We ran transition-state theory on rev-vdW-DF2//r2SCAN+rVV10 (no better than guessing on published processes) on the initial uptake of tricarbonyl(trimethylenemethane)ruthenium after the inhibitor 1,2,4-triazole (100 Pa; a layer with a one-molecule gap in each cell wherever it stays) on bare Ru(0001) versus amorphous SiO2 with 4.1 OH per nm² (precursor at 10 Pa) (remark: this method missed its lab check on sticking probabilities; first steps on ideal surfaces, not a film's selectivity; one patch of a glass that a learned potential made; the reference surface relaxed to a lower form; the slab has a lower form; this approach missed its lab check on selectivity; uptake on Ru(0001) is rough) and found that its decadic logarithm of the uptake rate ratio r(Ru(0001))/r(SiO2) at 150 °C is 8.7.